Calculated properties

Mo6OsPt (Pm-3) was studied in DFT (r2SCAN), where its D_calc equals 12.92 g/cm³, its cohesive energy equals 5.98 eV per atom and its DOS at the Fermi level equals 1.006 per eV per atom.

Mg3HgSe4 (P-43m) was studied in r2SCAN+rVV10, where its cell volume per atom equals 26.7 Å³/atom.

TbCu2Al (Fm-3m) was studied in DFT (r2SCAN), where its cell volume per atom equals 16.5 Å³/atom.

ScCd2 (P6_222) was studied in DFT (r2SCAN), where its net spin moment equals 0.00 Bohr magnetons per atom.

Cu2Zn3(AsO4)3 (C2/c) was studied in r2SCAN+U, where its ΔEf equals -1.45 eV per atom.

Within Boltzmann equation in r2SCAN, Fe2Ga2AlN5 (I-4m2) (temperature: 300) is found to have a ⟨Γ/ω⟩ (phonon BTE, r2SCAN, 300 K) of 0.31 % and a Wigner coherence term as a fraction of the total lattice thermal conductivity at 300 K (r2SCAN, Boltzmann transport) of 0.19 %.

Within DFT (r2SCAN), Co4Sn3Ge3Te6 (R-3) is found to have a ΔEf of -0.17 eV per atom.

Within DFT (r2SCAN), PtSi2As2 (P21/c) is found to have a net spin moment of 0.00 Bohr magnetons per atom.

Within Boltzmann transport at a constant relaxation time (r2SCAN's bands fitted to HSE06's, with spin-orbit coupling), NaLiAg6Ni2Pd2O12 (R3) (temperature: 600, bands: hse06, doping: 19) is found to have a p-type Seebeck coefficient S (10¹⁹ cm⁻³, 600 K, CRTA) of 572 uV/K, a conductivity mass of holes (p = 10¹⁹ cm⁻³, T = 600 K) of 2.22 m_0, a p-type complexity factor Nv*K* at 600 K and p = 10¹⁹ cm⁻³ of 2.7, a p-type PF_max (600 K, τ = 10 fs) of 38.2 μW/(cm K²), a (S²σ)_max for hole doping along the highest-PF axis (CRTA, τ = 10 fs, T = 600 K) of 53.3 μW/(cm K²) and a p-type PF_best/PF_worst at 600 K and the optimal doping for the best axis of 5.6.

Within r2SCAN+rVV10, SrPdH6 (F-43m) is found to have a ΔEf of -0.28 eV per atom.

Sc5O4N (I4/m) was studied in DFT (r2SCAN), where its cell volume per atom equals 11.1 Å³/atom.

Within DFT (r2SCAN), half-Heusler ZrPdPb (F-43m) is found to have a D_calc of 10.07 g/cm³, an energy relative to the most stable decomposition products of -106 meV atom⁻¹ and a cohesive energy of 4.84 eV per atom.

bismuth tellurium iodide (Pmmn) was studied in rev-vdW-DF2, where its cell volume per atom equals 38.9 Å³/atom.

Within DFT (r2SCAN), Au4Cd3Zn (Pmma) is found to have a modulus of elasticity in shear of 20 GPa and a modulus of elasticity of 57 GPa.

MgGaSiAs3 (P222_1) was studied in r2SCAN+rVV10, where its modulus of elasticity in shear equals 37 GPa and its modulus of elasticity equals 93 GPa.

Within DFT (r2SCAN), Mg5Ag2Sb4 (P-42m) is found to have a ΔEf of -0.34 eV per atom.

The (110) surface of Mg3Ag (Pm-3m) was studied in DFT (PBEsol), where its WF equals 3.87 eV.

Within DFT (r2SCAN), Sc2Ga3HO6F (P2/m) is found to have a net spin moment of 0.00 Bohr magnetons per atom.

WSb2O6 (Pc) (plane: (1 0 0), along: 0 0 -1) was studied in DFT (r2SCAN), where its theoretical shear strength equals 1.8 GPa and its shear strain corresponding to the ideal shear strength equals 9 %.

Within r2SCAN, harmonic, Ti2Fe2Ir2ZnSi (P-4m2) is found to have a highest phonon frequency calculated with r2SCAN of 412 cm^-1, a lowest wavenumber of the cell-doubling phonons calculated with r2SCAN (negative if imaginary) of 87 cm^-1, an upper bound over lower bound of the lowest forbidden phonon frequency range (DFT-r2SCAN, 1 if there is none) of 1, a one-dimensional root-mean-square displacement of zinc at 0 K from r2SCAN of 0.0373 Å, a mean vibration frequency of zinc atoms with the r²SCAN meta-GGA of 202 cm^-1 and an average force constant of the Zn atoms from the r2SCAN meta-GGA of 166 N/m.

caesium ferrate (Pnma) was studied in r2SCAN+U, where its modulus of elasticity in shear equals 12 GPa and its modulus of elasticity equals 32 GPa.

Within Meep, on r2SCAN, Dy2Ni2PbSb (P-4m2) is found to have a WGP ER (λ = 365 nm) of 29.0 dB and a WGP transmission T (λ = 365 nm) of 65 %.

Be4TeS3 (I-42m) (temperature: 300) was studied in r2SCAN+rVV10, where its lattice thermal conductivity κL in the c direction at 300 K from the phonon BTE with the r2SCAN functional equals 39.81 W/mK.

GeBrCl (R3m) was studied in DFT (r2SCAN) (remark: without LO-TO splitting), where its highest Γ-point phonon frequency equals 215 cm^-1.